compound	space group	functional	result
AlH₅Li₂	P4/mmm	DFT-PBEsol	average volume per atom 9.9 Å³/atom
YScPtPd	F-43m	DFT-PBEsol	elastic constant C44 27.93 GPa; isotropic Poisson ratio (VRH) 0.387; longitudinal sound speed in the polycrystalline material 4.133 km/s; speed of sound (shear waves, polycrystal) 1.775 km/s; θD from the mean sound velocity 223.7 K